First-principles data

Compound  Space group  Case  Method  Result
Cu5 Ge1 (1 0 0)  No. 65  d_slab = 7.3 Å  PET-MAD-S 1.6 (machine-learned potential)  γ_surf 1.49 J m⁻²
CuCoS2  -  (11-20) film, about 12 Å thick (on the ordered crystal's own axes)  HSEsol  CBM depth below vacuum 4.95 eV
Mn3PtN  P-4m2  neutral Pt vacancy, 40-atom cell  PBEsol+DMFT  maximum PM-phase persistent d-shell moment 3.294 μ_B; maximum instantaneous local moment of a d shell 3.522 μ_B
Pb1 Ti3  No. 63  -  r2SCAN+rVV10  mean atomic volume 18.2 Å^3/atom
chromium(III) oxychloride (CrOCl)  No. 59  atomically thin sheet, N = 2 layers  rev-vdW-DF2  CBM depth below vacuum 5.17 eV
barium trisulfide (BaS3)  No. 41  (1 0 0) surface plane, d_slab = 13.7 Å  r2SCAN+SOC  CBM depth below vacuum 3.03 eV
La3 Pd12 Sc1  No. 123  -  DFT (PBEsol)  DOS near E_F (about ±0.4 eV) 0.448 states/eV per atom
Ge1 In1 Sb1 Te4  -  Ni_In center in a sheet, 1 out of 4  DFT (r2SCAN)  cell parameter a 4.224 Å; thickness d from the bottommost to the topmost atom 10.76 Å; average bond length at the dopant site (6 nearest neighbors) 2.728 Å; change in the in-plane area per atom -1.950 %